First-principles data

| compound | symmetry | case | method | remark | result |
|---|---|---|---|---|---|
| the gas-phase dissociation MnCp(CO)(CNMe) → Mn(CO)(CNMe) + Cp | - | CNMe: methyl isocyanide | PBE0-D3(BJ)//ωB97X-D3(BJ) | not checked against measurements; a ground state's spin is unsure | energy required to break the bond at T = 0 K 3.34 eV |
| 7.5 O/nm² adsorbed on the initially bare 4H-SiC (11-20) surface | - | reaction O(g) → O(surface), 1.07 nm² surface cell | r2SCAN+rVV10 | this method missed its lab check on metals; a rebuilt layer, which a real surface needn't reach | cumulative average reaction energy up to this coverage, starting from zero -7.25 eV |
| amorphous phase of In-Ga-Zn-O with 3:1:1 cation stoichiometry | - | O atom (neighbours Ga at 1.89 Å (which has 4 O), Zn at 2.03 Å (4 O), In at 2.23 Å (5 O), In at 2.39 Å (6 O)), quenched structure 5, no defects, broadening of 1 eV, energy axis shifted so the ZnO peak matches experiment | LAK with a full core hole on r2SCAN geometries | such values missed their lab check; a learned potential made the glass | O K-edge XANES onset energy at σ = 0.25 Mb 531.63 eV; centroid energy of the O K-edge absorption spectrum between 528 and 548 eV 538.37 eV; energy of the 1st of 4 peaks in the oxygen K-edge X-ray absorption spectrum 532.8 eV; hν at the 2nd of 4 O K-edge absorption maxima 534.0 eV; position of the 3rd of 4 oxygen K-edge X-ray absorption peaks 537.9 eV; oxygen K-edge absorption peak energy (4th of 4 peaks) 541.6 eV |
| Ge(111) with a single hydrogen atom chemisorbed on each first-layer germanium atom | - | etch step (*Ge)Si(OH)3 + HCl(g) → *GeH + SiCl(OH)3(g) (HCl breaking the last Si-Ge back bond), 1.25 nm² surface cell | HSE06-D3(BJ)//r2SCAN+rVV10 with a ωB97M-V cluster correction | r2SCAN+rVV10 missed its lab check on barriers | activation barrier relative to the adsorbed reactants 1.43 eV; ΔE_TS vs. isolated reactants 1.09 eV; backward activation energy E_a,b (adsorbed products as reference) 1.98 eV |
| net deposition reaction ZrCl4 (g) + 8 SiH3Cl (g) -> ZrSi2 (s) + 6 SiCl2 (g) + 12 H2 (g) | - | - | rev-vdW-DF2 | this method missed its lab check, putting depositions too far uphill | reaction energy from total electronic energies 7.92 eV; ΔG at 200 °C with each gas at 1 bar 2.09 eV; ΔG at 300 °C with each gas at 1 bar 1.01 eV; ΔG at 400 °C with each gas at 1 bar -0.08 eV |
| InAl3P4 | #215 | Mn substitutional on In, ordered alloy | HSE | - | nearest-neighbour Mn–P distance, charge state +1 2.40 Å; displacement of Mn from the lattice site in charge state +1 0.02 Å; nearest-neighbour Mn–P distance, charge state 0 2.42 Å; displacement of Mn from the lattice site in charge state 0 0.00 Å; nearest-neighbour Mn–P distance, charge state -1 2.45 Å; displacement of Mn from the lattice site in charge state -1 0.00 Å |
| polar orthorhombic (Pca21) Hf0.25Zr0.75O2 with Ba on 3.12% of the cation sites and compensating vacancies on 1.56% of the O sites | - | stress-free, one quasi-random Zr24Hf7BaO63 cell | r2SCAN+rVV10 | not checked against measurements | mean electronic dielectric constant 4.96 |
| baddeleyite-type hafnium oxide | - | complex of a Zr substitutional on Hf and a Ti substitutional on Hf, charge +1, spin 1/2, about C1 symmetry, nucleus: Zr with 7 O at 2.03 to 2.24 Å, part of the defect, 2.24 Å from the atom with the most spin | r2SCAN on HSE06 geometries | hardly checked against measurements for such a metal; the isotropic part lacks core polarization; in a test radical the isotropic part was over 25% off the all-electron value | b(⁹¹Zr) (axial hf coupling, A∥ = a + 2b) 0.39 MHz |
| a free-standing (010) film of 6 cation layers cut from polar orthorhombic (Pca21) ZrO2 | - | polar axis c, 2×1 cell, bare, doped with 1 La for Zr and 1 interstitial H per 54 Å² cell, dopants in the second cation layer | PBEsol on r2SCAN+rVV10 geometries | the same calculation in r2SCAN+rVV10 missed its lab check; the doped film is only metastable with the dopants in the middle | segregation energy E_seg relative to the centre of the film (negative if favourable) -0.561 eV per La |
| a single Bi adatom at an A step (with a square microfacet) of Hf(0001) | - | - | transition-state theory on r2SCAN+rVV10 with PBEsol's prefactor | this method missed its lab check on barriers; the slab's magnetism may be an artefact | intralayer hop rate per path on the terrace, 25 °C 3.1e+10 s⁻¹ |
| nitrided SiO2/4H-SiC (polar faces) | - | O atom (bonded to 2 Si at 1.61 to 1.63 Å with an angle of 171°; 2.7 Å from the defect's centre; 1.4 Å into the amorphous SiO2 from the interface at the C face (000-1) of 4H-SiC) at a C dangling bond (backed by three Si) with added F (charge 0; 0.2 Å into the 4H-SiC from the interface at the C face (000-1) of 4H-SiC) in a stack | HSE06 ΔSCF | atoms' shifts narrowly missed their lab check; one small model of the interface | ΔBE(O 1s) vs. the interior mean of defect-free amorphous SiO2 -0.57 eV |
| β-Si3N4 | P63/m | Si on N's site next to Ti on Si's site, charge +2, Cs symmetry, local vibrational mode: the 2nd highest of 2, mostly of atoms other than the defect's Si, in a phonon gap | r²SCAN | its lab check passed, but had no case like this; the ground state's spin is unsure; may lie within the host's longitudinal optical band | harmonic ¹⁴N → ¹⁵N isotope shift for an N atom 1.94 Å from the defect Si atom -15.7 cm⁻¹ |
| ring opening of adsorbed cyclo[CCCCHCHCH] to CCHCHCHCC* on Rh(100) | - | - | rev-vdW-DF2 | - | C···C distance in the TS, breaking bond 1.94 Å; abs(ν_imag) at the TS, rigid slab 269 cm⁻¹; net Bader charge of the adsorbate at the transition state -0.65 e; E_ZPE(TS) − E_ZPE(IS) -0.08 eV |
| SiO2(101) surface in the α-cristobalite phase with a silanol number of 4.9 OH/nm² (single silanols) | - | etch step (*CH2)SiF3 + HF(g) + H2O(g) → *CH3 + H2O(g) + SiF4(g) (HF breaking the last Si-C back bond, with H2O as the proton's relay), 1.63 nm² surface cell | HSE06-D3(BJ)//r2SCAN+rVV10 | - | lowest unoccupied energy level of the slab relative to vacuum after the reaction step and removal of any gaseous product -1.27 eV |
| V_O with added F near the a-La2O3/a-SiO2 interface | - | 6.1 angstroms inside the La2O3 (amorphous) from interface 1 | r²SCAN | one site in one model; shallow levels aren't counted; includes a wider rearrangement of the stack | equilibrium charge state for E_F = E_VBM of a-La2O3 3 e; stable charge state at the CBM of amorphous La2O3 1 e |
| AbC/CbA-stacked PtSSe over PtS2 (S, Pt and Se planes from the bottom up) | - | atomic planes listed from the bottom, A/B/C for anions, layers strained to share one in-plane unit cell | rev-vdW-DF2 | not checked against measurements | electrostatic potential difference (vacuum above minus vacuum below) 700.5 mV |
| a-GaZnO (Ga:Zn = 1:2) | - | O atom (bonded to 3 Zn at 1.90 to 1.91 Å), quenched structure 3, no defects | HSE06 on r2SCAN geometries | such values missed their lab check; a learned potential made the glass | ¹⁷O NMR quadrupolar coupling parameter C_Q 4.29 MHz |
| clean Ir(111) surface | - | band of the C-H stretch of CH3 bonded to O (the 3rd highest in wavenumber of 3 such; one mode per cell) at the reacting site before the step OMe* + H* → MeOH (earlier: MeOH dissociates at a bond to H), cell area 1.0 nm² | rev-vdW-DF2 | not checked against measurements | integrated IR absorption intensity per cell, polarised along the surface normal 0.6 km/mol |
| La substituting for Ti in a stack of amorphous HfO2 sandwiched between TiN(001) electrodes | - | 0.7 Å from the outermost electrode layer at interface 1, site with 5 N + 1 O nearest neighbours, areal density 8.6×10¹³ cm⁻² | r²SCAN | one site in one model; only its sign was checked against measurements | ΔSBH for electrons (positive = increase in effective work function) -0.07 eV |
| amorphous phase of In-Ga-Zn-O with 1:3:6 cation stoichiometry | - | Zn atom (bonded to 4 O; 3.99 Å from the defect) at interstitial H (charge +1; as a hydroxyl; nearest metals Ga at 2.4 Å, Ga at 2.5 Å, Zn at 2.6 Å, Zn at 2.7 Å and Ga at 2.9 Å) | HSE06 on r2SCAN geometries | such values missed their lab check; a learned potential made the glass | ⁶⁷Zn quadrupolar coupling constant C_Q -23.5 MHz |
| amorphous Al2O3 surface with OH at an areal density of 7.2 nm⁻² | - | C atom (in a molecule with no bond to the surface; bonded to 3 H and Pt; one of 3 alike) of intact adsorbed Pt(MeCp)Me3, surface concentration Γ = 0.90 nm⁻² | HSE06 ΔSCF on r2SCAN+rVV10 geometries | its lab check passed, but had no case like this; one small patch, and a learned potential made the glass; the surface is metastable, as it has a lower form | binding energy E_b of the carbon 1s level with respect to the vacuum level of the surface without adsorbates (calibrated to one measured line) 288.75 eV |
| O vacancy near the SiO2/Si0.5Ge0.5(001) interface, with Si0.5Ge0.5 strained to Si | - | 0.1 Å into the amorphous SiO2 from interface 1, total charge +1, reaction: among the atoms of Si-H-Si, a step that breaks Si-H and forms Si-Si and O-H | HISS | one path at one site in one model; a more direct path may be much lower; more than one step, with one saddle converged; not checked against measurements | energy barrier from the initial state to the transition state 2.09 eV; reverse energy barrier 1.24 eV |
| bare Ta(110) | - | surface Ta atom (bonded to H and 10 Ta, and to C and Si of the adsorbate; 0.1 Å above the adsorbate-free surface's top heavy atom) beside reacted SiMe2(NMe2)2 (split into C4H12NSi (on Ta), C2H5N (on Ta) and H (on Ta)), coverage 0.81 per nm² | r2SCAN ΔSCF on r2SCAN+rVV10 geometries | its lab check passed, but had no case like this; other products may be lower | Ta 4f7/2 binding energy (referenced to the Fermi level, calibrated to one measured line) 22.12 eV; binding energy offset of the tantalum 4f7/2 photoemission peak from the substrate's own peak 0.55 eV; initial-state contribution to the Ta 4f7/2 core-level shift relative to the substrate peak 0.68 eV; screening component of the substrate-referenced tantalum 4f7/2 binding-energy shift -0.13 eV |
| fivefold-coordinated site on the α-AlF3 (01-12) surface | - | ligand transfer F* + BCl3 → Cl* + BFCl2, which hands Cl to a top Al atom (originally bonded to 5 F; already with 1 Cl in place of as many F), 1.92 nm² surface cell | RPBE//r2SCAN+rVV10 | r2SCAN+rVV10 missed its lab check on barriers; a higher saddle may lie on the way; a more strongly bound state lies off this path; no saddle was found; other bonds change too; the ligand ends on another atom | max_(i<j) (E_j − E_i) along the reaction path, including desorption 0.52 eV |
| Ag at the Σ5 (310)[001] symmetric tilt grain boundary in bcc W | - | substituting for W, 6.3 solute atoms per nm² | LAK + Landauer transport | the same calculation in r2SCAN missed its lab check on pure metals' clean boundaries; the solute changed the boundary's structure; may not be converged | RA_doped − RA_clean 1.16 fΩ m²; specific resistance 2.45 fΩ m²; mean reflection coefficient for electrons 65.2 %; Landauer G/A 0.2663 ×10¹⁵ S/m² |
| diamond (111) face with all other surface sites capped by H atoms | - | reaction B(CH3)3(g) → B(CH3)2* + CH3* (dissociative adsorption) at two neighbouring top atoms (bare C and bare C), 0.88 nm² surface cell | transition-state theory on r2SCAN+rVV10 | this method missed its lab check on barriers; a spin crossing wasn't calculated; a structure isn't fully relaxed; its electronic state is in doubt | log10 of the reaction rate per free site in s⁻¹ from the gas at 1 Torr and 700 °C -1.5; log10 of the reaction rate per free site in s⁻¹ from the gas at 1 Torr and 900 °C -1.3; log10 of the reaction rate per free site in s⁻¹ from the gas at 1 Torr and 1100 °C -1.2 |
| aqueous [Hg(NO3)2(H2O)4] | - | octahedral, singlet, ligand bound by 2 O; ligand, in any protonation state: nitrate | B3LYP-D4/C-PCM with 12 explicit outer waters | - | average Hg–O(ligand) bond length 2.686 Å; d_avg(Hg–OH₂) 2.353 Å; hydrogen-bond number N_HB (donor: solute, acceptor: outer waters) 8; number of HOH···solute hydrogen bonds from the outer waters 7 |
| amorphous phase of In-Ga-Zn-O with 1:2:1 cation stoichiometry | - | Ga atom (bonded to 4 O; 3.78 Å from the defect) at an O vacancy (charge +2; the missing O was bonded to 1 In and 2 Ga; nearest metals Ga at 2.1 Å, Ga at 2.3 Å, In at 3.2 Å, In at 3.4 Å and Ga at 3.5 Å) | r²SCAN | such values missed their lab check; a learned potential made the glass; the structure isn't a minimum in HSE06; includes a lasting rearrangement of the glass | ⁷¹Ga quadrupole coupling constant (C_Q) 15.4 MHz; η (EFG) 0.64 |
| amorphous phase of In-Ga-Zn-O with 1:3:2 cation stoichiometry | - | Ga atom (bonded to 4 O; 3.63 Å from the defect) at an O vacancy holding two H (charge 0; as two H on metals; the missing O was bonded to 1 Ga and 3 Zn; nearest metals Zn at 1.7 Å, Zn at 2.0 Å, Ga at 2.3 Å, Zn at 2.9 Å and Ga at 3.2 Å) | r²SCAN | not checked against measurements; a learned potential made the glass; with the core hole its sign may differ | Ga 1s binding energy shift in the initial-state approximation, relative to the Ga mean in the pristine film 0.09 eV; initial-state contribution to the Ga 1s binding energy shift, referenced to the same atom with no defect present 0.12 eV |
| layered hexagonal polymorph of Al0.75Sc0.25N (kept unbuckled) containing 2.08% beryllium in its cation sublattice and 2.08% oxygen in its anion sublattice | - | cell and ions relaxed to zero stress, single Al35Sc12BeN47O SQS cell | GGA-PBEsol | not checked against measurements | energy relative to the wurtzite phase 80.1 meV per formula unit |
| the reactant complex of the gas-phase ligand exchange PtH(MeCp)(CH3)2 + BH3 → PtH2(MeCp)(CH3) + BH2CH3 | - | singlet | ωB97X-D3(BJ) | - | entropy with respect to the infinitely separated reactants (298 K, 1 bar) -150.5 J/(mol K); length of the extra platinum-boron bond connecting the two reaction partners 2.59 Å; Mayer bond order for the additional inter-reactant Pt-B bond 0.20; length of the extra hydrogen-boron bond connecting the two reaction partners 1.48 Å; Mayer bond order for the additional inter-reactant H-B bond 0.32; total Hirshfeld charge of the reactant 1 fragment 0.35 e |
| reaction AlH(hfac)* → AlH* + hfac* on Al/Cu-terminated θ-CuAl2(101) | - | hfac: hexafluoroacetylacetonate | harmonic transition-state theory on r2SCAN+rVV10//rev-vdW-DF2 | the same calculation in rev-vdW-DF2 missed its lab check on barriers; the surface itself rearranges; the saddle has no imaginary mode on a rigid slab | log10 k_b (s⁻¹ per site, unit coverages) at 300 °C 7.8 |